Computed values

- non-crystalline In–Ga–Zn oxide with [In]:[Ga]:[Zn] = 4:2:3, O atom (bonded to 2 In and 2 Zn at 1.98 to 2.40 Å), defect-free, quenched sample 4: DFT (r2SCAN) (remark: such values missed their lab check; a learned potential made the glass) ¹⁷O quadrupole coupling C_Q (eQV_zz/h) -2.17 MHz, quadrupolar asymmetry 0.24
- Ru(CH₃)Cl₃ adsorbed on the (100) facet of RuAl with Al as the terminating layer: RPBE//rev-vdW-DF2 (remark: the same calculation in rev-vdW-DF2 missed its lab check) formation energy relative to Ru(s), CH₄(g), HCl(g) and H₂(g) -2.17 eV
- gaseous Mn(O2CH), name: (formato)manganese: ωB97M-V//ωB97X-D3(BJ) Mn(4s) character of the attached electron's orbital at the anion's equilibrium geometry 79 %, Mn(3d) character of the attached electron's orbital at the anion's equilibrium geometry 5 %, O(2p) character of the attached electron's orbital at the anion's equilibrium geometry 4 %, contribution from outside the free atoms' occupied shells to the extra electron's orbital in the optimised anion 10 %, RMS orbital radius of the additional electron in the relaxed negative ion 2.3 angstrom
- TaN(001)/a-Al₂O₃/TaN(001) stack with 4.8 extra O atoms per nm², O vacancy (2.0 Å into the amorphous Al2O3 from the electrode's outer plane; nearest its centre are Al at 1.6 Å, Ta at 2.0 Å and O at 2.6 Å) in a stack: PBEsol on r2SCAN geometries (remark: atoms' shifts narrowly missed their lab check; one small model of the interface; the stack has a lower, rebuilt form; a lower structure may be missing) initial-state N 1s core-level shift (CLS) in binding energy due to the defect for a single atom at 3.0 Å from its centre (higher in value of 2 inequivalent sites there) 0.22 eV, initial-state shift in the 1s binding energy of one nitrogen atom caused by the defect centered 3.1 Å away 0.08 eV, initial-state shift in the 1s binding energy of one oxygen atom caused by the defect centered 3.2 Å away -0.14 eV, defect-induced ΔEB(O 1s) (initial state, one atom 3.3 Å from the defect center, lower of 2 distinct values there) -0.04 eV, initial-state O 1s core-level shift (CLS) in binding energy due to the defect for a single atom at 3.3 Å from its centre (higher in value of 2 inequivalent sites there) 0.08 eV, initial-state shift in the 1s binding energy of one oxygen atom caused by the defect centered 3.4 Å away 0.53 eV
- TaCl₅ on clean monoclinic ZrO₂(1̄11), coverage 0.75 per nm², intact: r2SCAN+rVV10 (remark: not checked against measurements) energy of adsorption, negative when adsorption is favorable -3.43 eV
- wurtzite AlN (P63mc), interstitial C, net spin 1 μB at charge +1 and 2 μB at charge 0: DD-r2SCAN (remark: the spin is unsure) (+/0) thermodynamic transition level above the valence band edge 3.23 eV, (+/0) thermodynamic transition level below the conduction band edge 3.41 eV
- Si-Ge bond breaking by HF₂⁻(aq) in SiGe modeled as a SiH(GeH₃)F-GeH₃ cluster, 3 further explicit waters, etchant at 1 mol/L, associative path: PBE0-D3(BJ)/SMD//B3LYP-D4 (remark: this method missed its lab check) Gibbs free energy of association of the separated reactants into the reactant complex at 25 °C 28.6 kJ/mol, G(first intermediate, adduct) − G(separated reactants) at 25 °C 21.8 kJ/mol, free energy of intermediate 2, with the bond cleaved and a new group on the centre, relative to the isolated reactants at 25 °C 53.7 kJ/mol, Gibbs free energy change from the separate reactants to transition state 3 (forming the Si–F bond and transferring H) at 25 °C 55.2 kJ/mol, relative Gibbs energy of IM3 at 25 °C (bond broken, new group bound to the center, separated reactants = 0) 42.2 kJ/mol, Gibbs free energy of the fourth transition state (2 H transfers) relative to the separated reactants at 25 °C 40.9 kJ/mol
- baddeleyite-type hafnium oxide, W_Hf, net spin 0 μB at charge +2 and 1 μB at charge +1: DFT (r2SCAN) (remark: such barriers missed their lab check, and real ones can be far lower) classical electron capture barrier at charge +2 from the configuration coordinate diagram 0.69 eV, Marcus barrier height for electron trapping at the defect with charge +2 0.69 eV
- amorphous In-Ga-Zn oxide (In:Ga:Zn = 10:1:1), O atom (bonded to 2 In and 1 Ga; 3.64 Å from the defect) at an O vacancy holding one H (charge +1; as H on metal; the missing O was bonded to 4 In; nearest metals In at 2.0 Å, In at 2.3 Å, In at 2.6 Å, In at 2.7 Å and Ga at 3.4 Å): LAK on r2SCAN geometries (remark: such values missed their lab check; a learned potential made the glass) ¹⁷O quadrupole coupling C_Q (eQV_zz/h) 4.10 MHz
- hexagonal lanthanum oxide, Zr_La, net spin 0 μB at charge +1 and 1 μB at charge 0, in a metastable form at charge +1: DFT (r2SCAN) (remark: the host also self-traps holes; such values missed their lab check) emission FWHM at 0 K for hole capture in charge state 0 0.48 eV
- Ag_Al defect 4.4 Å beneath the Al/Ir-terminated (110) surface of IrAl: r2SCAN+rVV10 on rescaled rev-vdW-DF2 geometries (remark: the same calculation in rev-vdW-DF2 missed its lab check on pure metals) E_f(Ag_Al) with respect to solid Ag and Al 3.70 eV
- polar orthorhombic (Pca21) HfO2 with Dy on 12.5% of the cation sites and compensating vacancies on 3.12% of the O sites, stress-free, one quasi-random Hf28Dy4O62 cell, uniform polarization reversal through the tetragonal structure: HSE06 on r2SCAN+rVV10 geometries (remark: not checked against measurements) polarization reversal barrier 39.0 meV per formula unit
- bare TiN(100), reaction SiH(NMe2)3 → SiH(NMe2)2* + NMe2* (dissociative adsorption), 1.16 nm² cell: r2SCAN+rVV10 (remark: its electronic state is in doubt) net charge of the reacting Ti atom from Bader analysis of the transition state 1.96 e, net charge of the reacting Si atom from Bader analysis of the transition state 3.05 e
- platinum dialuminide (PtAl₂) (Fm3̄m, no. 225), C interstitial migration, under 1 bar each of CH4 and H2, as if the solution stayed dilute and no compound formed: r2SCAN+rVV10 + harmonic transition-state theory on rescaled r2SCAN geometries and vibrations (remark: not checked against measurements; a lower, broken-up form of the interstitial isn't counted) common logarithm of the permeability coefficient in atoms per metre per second at 100 °C -34.4, common logarithm of the permeability coefficient in atoms per metre per second at 400 °C -6.6, common logarithm of the permeability coefficient in atoms per metre per second at 800 °C 6.6
- the gas-phase oxidative addition Ru(CH2CHCHCH2)(CO)2 + SiH2Cl2 → Ru(CH2CHCHCH2)(SiH2Cl)Cl(CO)2: ωB97X-D3(BJ) ΔS_rxn at 298 K and 1 bar -184.7 J/(mol K), reaction zero-point energy change ΔE_ZPE 7.0 kJ/mol
- inward diffusion of O at the Cu(111) surface, the most weakly bound atom of an adsorbed layer of 5.9 O atoms/nm² (3 per cell), with the others left on the surface, from its most stable site up to 2.15 Å deep to that 2.15 to 4.3 Å deep: rev-vdW-DF2 (remark: not checked against measurements; a host atom moved far off its site; the saddle leads to a state with another adatom moved) pre-exponential factor at 300 °C 2.5e+12 s⁻¹
- Mo (Im-3m), Ag on Mo's site at the 1/2⟨111⟩ edge dislocation, Burgers vector 1/2⟨111⟩, line along ⟨112⟩, glide plane (110), one defect per 7.7 Å of line: DFT (PBEsol) distance between Ag and its closest neighboring atom in the bulk 2.77 angstrom, Löwdin partial charge of Ag in bulk material 0.56 e
- gas-phase reaction SiBr₄ + HCOOH → SiBr₃OCHO + HBr: transition-state theory with Eckart tunneling on r2SCAN-D4//ωB97X-D3(BJ) (remark: the same calculation in ωB97M-V missed its lab check on rates; part of the path wasn't followed, so the barrier may be higher) log10 k_HPL at 100 °C (k in cm³/molecule/s) -23.9, log10 k_HPL at 200 °C (k in cm³/molecule/s) -21.9, log10 k_HPL at 300 °C (k in cm³/molecule/s) -20.6, log10 k_HPL at 400 °C (k in cm³/molecule/s) -19.7
- CaPb3 (Pm-3m), r2SCAN structure: hybrid DFT (HSE06) (remark: the lattice has imaginary phonons at 295 K in one or more functionals) Fermi velocity averaged over the Fermi surface 10.6 ×10⁵ m/s
- gas-phase dissociative electron attachment e⁻ + MoCl2(OEt) → MoCl2 + OEt⁻: ωB97M-V//ωB97X-D3(BJ) (remark: not checked against measurements) thermodynamic energy threshold E_thr at 0 K 2.26 eV
- methylated amorphous SiO₂ as a model for SiOCH, with 2.8 Si–CH₃ nm⁻² and 1.4 OH nm⁻², reaction [C3H8Si]H* + RuO4 → [C3H8Si]ORuO2(OH)* at a full inhibitor layer of (dimethylamino)trimethylsilane (bound by SiMe3(NMe2) + H* → SiC3H9* + C2H7N; 0.7 per nm²), 1.45 nm² cell: ωB97M-V//r2SCAN+rVV10 (remark: not checked against measurements; one patch of a glass that a learned potential made; the slab may have a lower form) ΔE_rxn (separated reactants → adsorbed products) -2.06 eV
- sinoite (disilicon dinitride oxide), Al_Si-V_O associate, charge 0, spin 1/2, about C1 symmetry, nucleus: N with 3 Si at 1.71 to 1.74 Å, 1.71 Å from the atom with the most spin, the highest in isotropic coupling's size of 3 such: hybrid DFT (HSE06) (remark: this charge is never the stable one) integrated p spin density inside the atomic PAW sphere 0.042 electrons
- second transition state in the aqueous cleavage of the Ge-Ge bond of Ge(OH)3-GeH3 (a cluster model of germanium) by water, 3 further explicit waters, in pure water, associative path; at this point: Ge-Ge breaks: B3LYP-D4/C-PCM distance between the central Ge and the leaving Ge 3.517 angstrom, modulus of the imaginary frequency ωi 65 cm^-1
- gas-phase dissociation ZnEt(SMe)⁺ → ZnEt + SMe⁺: ωB97M-V//ωB97X-D3(BJ) (remark: not checked against measurements) D(0 K) 4.06 eV